Simulation summary

formula, space group, functional, result
L12 scandium trialuminide, Pm-3m, r2SCAN meta-GGA, imaginary part of the interband dielectric function at 3 eV 20; imaginary part of the interband dielectric function at 5 eV 12
LiAc(CO3)2, C2/c, r²SCAN shifted to the HSE06 gap, static refractive index n(0) 1.68; high-frequency relative permittivity 2.82; real part of the complex refractive index at 589 nm 1.70; long-wavelength birefringence 0.139; birefringence Δn at 589 nm 0.145; Abbe no. 66
trigonal Sr3Mn2MoO9, P-3m1, r²SCAN+U, manganese 3d occupation number per atom 4.9; occupied Mn 3d band centre relative to E_F -4.11 eV; molybdenum 4d occupation number per atom 3.3; occupied Mo 4d band centre relative to E_F -6.40 eV; oxygen 2p occupation number per atom 5.1; occupied O 2p band centre relative to E_F -4.05 eV
hexagonal Hf2InB, P6_3/mmc, r2SCAN meta-GGA, ρλ product along the least favorable axis 39.7 ×10⁻¹⁶ Ω m²